monoclinic CdAsI [P21/m], +3% biaxial strain in the (001) plane, other dimensions held by LDA -> average DOS within approximately ±0.2 eV of the Fermi level 0.197 states/eV per atom, strain energy 13.53 meV/atom, average in-plane normal stress (+ tensile, − compressive) 2.146 GPa
orthorhombic Mn5CuGe2 [Amm2], -3% uniaxial strain along [010] by PBEsol+DMFT -> largest persistent d-electron local moment in the paramagnet 3.062 μB, largest instantaneous d-electron local moment 3.339 μB
orthorhombic Cu4Zn3 [Immm], at 5 GPa by HSE06 -> calculated bandgap energy 0.00 eV
Ga4In4P5As3 [Pmm2] by GAM -> me* 0.05 mₑ